First-principles data

K2UZrS4 (P2/m)
functional: DFT (r2SCAN)
g(EF): 0.46 per eV per atom